Simulation summary

formula, case, method, remark, result
reaction SiH2I2* → SiH2I* + I* on Si-terminated CoSi2(111) precovered with 2.7 Me-amd per nm², "1.49 nm² cell, Me-amd: N,N'-dimethylacetamidinate", harmonic transition-state theory on optB88-vdW//rev-vdW-DF2, "the same calculation in rev-vdW-DF2 missed its lab check on clean surfaces' barriers; the layer rearranges into a lower form than its reference; an adsorbed state may be short-lived; the layer has a lower arrangement that the search missed; the barrier may be too low, as DFT didn't follow the whole path", log10 of the reverse reaction rate per site in s⁻¹ at unit coverages and 300 °C -3.8
an O vacancy near the interface of SiO2 on the polar faces of 4H-SiC (model 3), "0.8 Å into the amorphous SiO2 from interface 1, the Si face, (0001), of 4H-SiC against SiO2, at a site bonded to 2 Si", TASK, one site in one model; the same calculation in HSE06 missed its lab check, effective Hubbard correlation energy U of the defect at charge +1 -1.58 eV
hydroxylated cubic bixbyite In₂O₃(111) (3.4 bridging OH/nm²), "C atom (in C5H7O2; bonded to 3 H and C; one of 2 alike) of reacted acetylacetone (enol) (split into C5H7O2 (on In) and H (on O)), adsorbed at an areal density of 0.56/nm²", PBEsol ΔSCF on r2SCAN+rVV10 geometries, not checked against measurements; other products may be lower, "C 1s chemical shift relative to C bonded to 3 H and C in gas-phase Hacac, mean of 2 such atoms -1.69 eV"
the reaction Al(C2H5)2(Cp)* → Al(C2H5)2* + (Cp)* on Al-terminated Ni2Al3(10-11), -, r2SCAN+rVV10//rev-vdW-DF2, "this method puts whole depositions too far uphill; an adsorbate's ring lies on the surface, and has nearly left its metal", reaction energy with each species adsorbed separately -0.53 eV